DFT results

Formula & Symmetry & Theory & Result \\
\hline
BiTaO4 & Pnna & r2SCAN & average self-force constant of Bi 221 N/m; average self-force constant of Ta 482 N/m; average self-force constant of O 209 N/m \\
monoclinic BaSe$_{2}$O$_{5}$ & P2$_{1}$/c, No. 14 & r2SCAN & average self-force constant of Ba 78 N/m; average self-force constant of Se 534 N/m; average self-force constant of O 215 N/m \\
monoclinic NpPO$_{4}$F & P2$_{1}$/c, No. 14 & r2SCAN & average self-force constant of Np 331 N/m; average self-force constant of P 978 N/m; average self-force constant of O 328 N/m; average self-force constant of F 84 N/m \\
HoCoGe & Pnma & r2SCAN & average self-force constant of Ho 122 N/m; average self-force constant of Co 98 N/m; average self-force constant of Ge 140 N/m \\
erbium niobium oxide (ErNbO4) & C2/c, no. 15 & r2SCAN & average self-force constant of Er 219 N/m; average self-force constant of Nb 599 N/m; average self-force constant of O 228 N/m \\
cubic ordered Ga$_{0.75}$Al$_{0.25}$Sb & P$\bar{4}$3m, No. 215 & r2SCAN+rVV10 & average self-force constant of Ga 128 N/m; average self-force constant of Al 138 N/m; average self-force constant of Sb 153 N/m \\
tetragonal HfBa$_{4}$As$_{4}$ & P4$_{2}$/nmc, No. 137 & r2SCAN+rVV10 & average self-force constant of Ba 56 N/m; average self-force constant of Hf 232 N/m; average self-force constant of As 89 N/m \\
Ta5Ga3 & I4/mcm & r2SCAN & average self-force constant of Ta 200 N/m; average self-force constant of Ga 185 N/m \\
MgAg2In & Fm-3m & r2SCAN & average self-force constant of Mg 58 N/m; average self-force constant of Ag 51 N/m; average self-force constant of In 88 N/m \\
rhombohedral In$_{3}$TlNa$_{4}$O$_{8}$ & R$\bar{3}$m, No. 166 & r2SCAN & average self-force constant of Na 58 N/m; average self-force constant of Tl 244 N/m; average self-force constant of In 254 N/m; average self-force constant of O 145 N/m \\
cubic Sc$_{5}$Gd$_{3}$O$_{12}$ & Ia$\bar{3}$d, No. 230 & r2SCAN & average self-force constant of Gd 174 N/m; average self-force constant of Sc 324 N/m; average self-force constant of O 180 N/m \\
orthorhombic ordered Mg$_{0.5}$Zn$_{0.5}$Se & Pna2$_{1}$, No. 33 & r2SCAN+rVV10 & average self-force constant of Mg 100 N/m; average self-force constant of Zn 99 N/m; average self-force constant of Se 127 N/m \\